{"compound": "wurtzite AlN", "space_group": "P63mc", "system": "Hf on Al's site next to Y on Al's site, charge 0, spin 1/2, about C1 symmetry, nucleus: Al with 4 N at 1.85 to 1.92 Å, 3.07 Å from the atom with the most spin", "method": "PBEsol on HSE06 geometries", "²⁷Al C_Q [MHz]": 3.77, "∫(ρ↑ − ρ↓) dV over the atom's Voronoi cell [electrons]": 0.092}
{"compound": "α-aluminium oxide", "system": "magnesium-fluorine pair (Mg_Al–F_O), charge +1, spin 1/2, about C1 symmetry, nucleus: Al with 6 O at 1.85 to 1.95 Å, 1.94 Å from the atom with the most spin", "method": "r2SCAN on HSE06 geometries", "remark": "HSE06, which gave the structure, may spread the hole too far", "²⁷Al C_Q [MHz]": 3.30, "∫(ρ↑ − ρ↓) dV over the atom's Voronoi cell [electrons]": -0.005}